r2SCAN gives VFeAs2 in P21/m, #11 a volume of 15.2 Å^3/atom.